Calculated properties

With SOGGA, we obtain for Cs2SeI4 (I4/mmm) an ε_∞ (isotropic average) of 3.767 and a static refractive index n(0) averaged over directions of 1.941.

With PBEsol, we obtain for NaLuS2 (R-3m) an ε_∞ (isotropic average) of 5.506, a static refractive index n(0) averaged over directions of 2.346 and an extraordinary minus ordinary refractive index of -0.344.

Calculations on Be2Al2Si2P5N (P1) with PBEsol (remark: doubtful) yield an ε_∞ (isotropic average) of 10.00 and a static refractive index n(0) averaged over directions of 3.163.

With PBEsol, we obtain for CaPbWO6 (P312) (in the SrPbWO6 lattice) an ε_∞ (isotropic average) of 5.447 and a static refractive index n(0) averaged over directions of 2.334.

Calculations on KAgZn3S2O2 (Cm) with PBEsol (remark: doubtful) yield an ε_∞ (isotropic average) of 6.149 and a static refractive index n(0) averaged over directions of 2.480.

In the lab, SiO2 (phase not stated) shows an electronic permittivity of 2.3 (square of refractive index). In the lab, SiO2 (quartz, P3121) shows a refractive index of 1.553 (at 589.3 nm, 293 K). Calculations on SiO2 (Ibam) with PBEsol yield an ε_∞ (isotropic average) of 2.423 and a static refractive index n(0) averaged over directions of 1.556.

Calculations on CdZn3O4 (P-4m2) with r2SCAN+D4 (remark: doubtful) yield an ε_∞ (isotropic average) of 5.321 and a static refractive index n(0) averaged over directions of 2.307.

Calculations on K3RbZnAs2 (R3m) with PBEsol (remark: doubtful) yield an ε_∞ (isotropic average) of 5.149 and a static refractive index n(0) averaged over directions of 2.269.

Calculations on ScSb2SeS3Br (Cm) with PBEsol yield an ε_∞ (isotropic average) of 10.76 and a static refractive index n(0) averaged over directions of 3.281.

Calculations on HgPbS (Pmn2_1) with r2SCAN yield an ε_∞ (isotropic average) of 9.964 and a static refractive index n(0) averaged over directions of 3.157.

Calculations on MgCdZn2S4 (I-4) with r2SCAN+D3(BJ) yield an ε_∞ (isotropic average) of 4.974, a static refractive index n(0) averaged over directions of 2.230 and an extraordinary minus ordinary refractive index of -0.007.

Calculations on SrPb4S5 (Immm) with r2SCAN yield an ε_∞ (isotropic average) of 10.62 and a static refractive index n(0) averaged over directions of 3.258.